formula  space group  method  result  measured
orthorhombic Ba4Ti3O10  No. 42  r2SCAN meta-GGA  density 5.95 g/cm³; energy above competing phases 3 meV/atom; cohesive energy 6.33 eV/atom  -
Cu2ZnGeTe4  Pmm2  r2SCAN+rVV10  density 5.99 g/cm³; energy above competing phases 32 meV/atom; cohesive energy 3.19 eV/atom; states at Fermi level 0.13 per eV per atom  Cu2ZnGeTe4 (stannite, I-42m): density = 6.067 g/cm³ (300 K, X-ray)
Ca4Ga3Te  Cmcm  r2SCAN meta-GGA  density 3.67 g/cm³; energy above competing phases 31 meV/atom; cohesive energy 3.24 eV/atom; states at Fermi level 0.55 per eV per atom  -
trigonal Na2Ge2Si2O7  No. 147  r2SCAN+rVV10  density 3.56 g/cm³; cohesive energy 5.44 eV/atom  -
orthorhombic RbInSBr2  No. 64  r2SCAN+rVV10  density 4.00 g/cm³; cohesive energy 3.18 eV/atom  -
monoclinic LiBa2Fe2N3  No. 15  r2SCAN meta-GGA  density 5.27 g/cm³; energy above competing phases -58 meV/atom; cohesive energy 4.32 eV/atom  -
HfS3  P21/m  r2SCAN+rVV10  density 5.58 g/cm³; energy above competing phases -39 meV/atom; cohesive energy 5.37 eV/atom  density = 5.7 g/cm³
CaSnP2Se6  P-1  r2SCAN meta-GGA  density 4.49 g/cm³; cohesive energy 3.39 eV/atom  -
Nd6Ti8O25  P-1  r2SCAN meta-GGA  density 5.56 g/cm³; energy above competing phases 30 meV/atom  -
orthorhombic LiLaMg2  No. 63  r2SCAN meta-GGA  density 3.12 g/cm³; cohesive energy 2.22 eV/atom; states at Fermi level 0.701 per eV per atom  -
hexagonal LiMoRh6  No. 187  r2SCAN meta-GGA  density 10.96 g/cm³; energy above competing phases 31 meV/atom; cohesive energy 5.15 eV/atom; states at Fermi level 0.66 per eV per atom  -
orthorhombic LaCr2B6  No. 71  r2SCAN meta-GGA  density 5.88 g/cm³  -
tetragonal NaSb  No. 123  r2SCAN meta-GGA  density 4.68 g/cm³; cohesive energy 2.22 eV/atom; states at Fermi level 0.291 per eV per atom  NaSb (monoclinic, P21/c): density = 4.03 g/cm³ (calculated density)
rhombohedral CsICl2  No. 166  rev-vdW-DF2  density 3.96 g/cm³; energy above competing phases -47 meV/atom  density = 3.86 g/cm³
trigonal AgRh(CO3)2  No. 165  r2SCAN+D4  density 4.82 g/cm³; energy above competing phases 62 meV/atom  -
triclinic KNaAl2Si2O8  No. 1  r2SCAN meta-GGA  density 2.62 g/cm³; energy above competing phases 16 meV/atom; cohesive energy 5.93 eV/atom  -